Calculated properties

Task: estimate the r2SCAN meta-GGA result for the (001) surface plane of orthorhombic Dy₂ThGa₄ intermetallic (space group Immm).
Answer: specific surface energy 0.87 J m-2

Task: estimate the r2SCAN+rVV10 result for the (021) surface of C49 HfSi2 (space group Cmcm).
Answer: specific surface energy 1.64 J m-2

Q: What does r2SCAN+rVV10 give for the (100) surface plane of orthorhombic magnesium vanadium nitride (Mg₂VN₃) (space group Cmc2₁)?
A: The specific surface energy is 1.53 J m-2.

Task: estimate the r2SCAN+U result for the (110) surface of Cu2MoO4 (space group Fddd) (remark: perhaps lowered by a distortion).
Answer: specific surface energy 0.31 J m-2

Task: estimate the r2SCAN meta-GGA result for the (0001) surface plane of rhombohedral chromium molybdenum nitride (CrMo₁₇N₃₆) (space group R3m) (no spin) (remark: may be polar).
Answer: specific surface energy 2.07 J m-2

Q: What does DFT-LDA give for the (210) surface of La4PdCu3 (space group Pm)?
A: The specific surface energy is 1.03 J m-2.

Task: estimate the r2SCAN meta-GGA result for the (011) surface plane of orthorhombic YCoNi intermetallic (space group Imma) (remark: perhaps lowered by a distortion).
Answer: specific surface energy 1.46 J m-2

Task: estimate the r2SCAN meta-GGA result for the (112) surface plane of orthorhombic V₂Fe₃Pt₃ intermetallic (space group Pmmm).
Answer: specific surface energy 2.02 J m-2

Task: estimate the r2SCAN meta-GGA result for the (31-1) surface of Hf2Cr2C3 (space group C2/m).
Answer: specific surface energy 1.92 J m-2

Q: What does r2SCAN meta-GGA give for the (210) surface plane of cubic Ti₂MnOs intermetallic (space group Fm3̄m)?
A: The specific surface energy is 2.51 J m-2.

Task: estimate the r2SCAN meta-GGA result for the (101̄) surface plane of triclinic lead titanium oxide (PbTi₇O₁₆) (space group P1) (remark: may be polar).
Answer: specific surface energy 1.06 J m-2

Q: What does r2SCAN+rVV10 give for the (100) surface of BeAl2O4 (space group Pnma)?
A: The specific surface energy is 2.44 J m-2.

Task: estimate the r2SCAN+rVV10 result for the (100) surface of BiInS2 (space group Cmcm).
Answer: specific surface energy 0.31 J m-2

Task: estimate the r2SCAN meta-GGA result for the (110) surface of LaZnGa3 (space group I4mm).
Answer: specific surface energy 0.99 J m-2

Q: What does r2SCAN meta-GGA give for the (303̄1) surface plane of hexagonal thorium ruthenium boride (ThRu₃B₂) (space group P6/mmm)?
A: The specific surface energy is 2.22 J m-2.

Task: estimate the r2SCAN meta-GGA result for the (001) surface of KHg (space group P-1).
Answer: specific surface energy 0.22 J m-2